Calculated properties

Task: estimate the r²SCAN+rVV10 result for S0.62Ge0.38 glass (remark: a learned potential made the glass; this method failed its lab check; its conductivities tend to be low).
Answer: AF thermal conductivity at 100 K 0.178 W/(m K), AF thermal conductivity at 150 K 0.202 W/(m K), AF thermal conductivity at 200 K 0.216 W/(m K), AF thermal conductivity at 250 K 0.224 W/(m K), AF thermal conductivity at 400 K 0.234 W/(m K) and AF thermal conductivity at 500 K 0.236 W/(m K)

Q: What does r²SCAN+rVV10 give for Ta0.77Si0.23O2.39 glass (remark: a learned potential made the glass; this method failed its lab check; its conductivities tend to be low)?
A: The AF thermal conductivity at 600 K is 0.754 W/(m K).

Q: What does r²SCAN+rVV10 give for Ta0.5Bi0.34Ti0.16O2.08 glass (remark: a learned potential made the glass; this method failed its lab check; its conductivities tend to be low)?
A: The AF thermal conductivity at 100 K is 0.333 W/(m K), the AF thermal conductivity at 150 K is 0.454 W/(m K), the AF thermal conductivity at 200 K is 0.544 W/(m K), the AF thermal conductivity at 250 K is 0.609 W/(m K), the AF thermal conductivity at 400 K is 0.717 W/(m K) and the AF thermal conductivity at 500 K is 0.751 W/(m K).

Task: estimate the r²SCAN+rVV10 result for amorphous Al70B25Zr5 oxide (remark: a learned potential made the glass; this method failed its lab check; its conductivities tend to be low).
Answer: AF thermal conductivity at 600 K 1.47 W/(m K)